Calculated properties

We ran r²SCAN+rVV10 on La6AsP3Se2 (C2/m, no. 12) and found that its L* (CIELAB colour) is 60, its color coordinate a* is -3, its CIELAB b* (+ yellow, − blue) is -2 and its C* (CIELAB color) is 4.
We ran DFT-r2SCAN on ScRhIn4Ga (P4/mmm) and found that its ε2^inter(3 eV) is 14 and its ε2^inter(5 eV) is 6.6.
When Ir2RhV (Ama2, no. 40) is calculated with DFT-r2SCAN, the bulk modulus K is 326 GPa.
We ran r²SCAN + spin-orbit coupling on gallium trifluoride (Pnma, no. 62) and found that its spin splitting ΔEVB is 0.00 meV, its valence-band spin-splitting constant is 0.00 eV Å, its conduction-electron spin splitting is 0.00 meV and its coefficient α of the linear-in-k spin splitting in the conduction band is 0.00 eV Å.
When Ni2Mg2Y3 (Cmmm, no. 65) is calculated with DFT-r2SCAN, the bulk modulus K is 57 GPa.
When ScLa3O6 (Cmc21, no. 36) is calculated with DFT-r2SCAN, the bulk-to-shear modulus ratio is 2.52, the longitudinal speed of sound is 5.61 km s⁻¹, the vt is 2.86 km s⁻¹, the Debye sound velocity vD is 3.20 km s⁻¹, the θD is 376 K and the κ_min is 0.98 W/m·K.
We ran r²SCAN + spin-orbit coupling on CsCrO4H (P21/c, no. 14) and found that its spin splitting ΔEVB is 0.00 meV, its valence-band spin-splitting constant is 0.00 eV Å, its conduction-electron spin splitting is 0.00 meV and its coefficient α of the linear-in-k spin splitting in the conduction band is 0.00 eV Å.
We ran DFT-r2SCAN on Ba3Pd2Cu (Pnma) and found that its formation energy from the elements is -0.4 eV per atom.
We ran DFT-r2SCAN on pyrite-type iron diselenide and found that its electron effective mass mn* (density of states) is 0.33 m0, its effective DOS Nc (T = 300 K) is 4.9e+18 cm^-3, its energy separation to the next conduction band is 0.93 eV, its mh* is 6.5 m0, its hole DOS mass mdh is 19 m0 and its hole effective density of states (Nv) at room temperature is 2.1e+21 cm^-3.
We ran r²SCAN+rVV10 on Ag2SeBr8 (P-1, no. 2) and found that its formation energy from the elements is -0.2 eV per atom.
We ran r²SCAN + spin-orbit coupling on Ba2Li2AsP (P-6m2, no. 187) and found that its energy separation between the VBM and the split-off band is 0.19 eV, its spin splitting ΔEVB is 0.00 meV and its conduction-electron spin splitting is 0.00 meV.
We ran DFT-r2SCAN on Sn3Rh2CoMg3 (P-62m, no. 189) and found that its mean local plus induced spin moment per Co atom is 0.77 Bohr magnetons.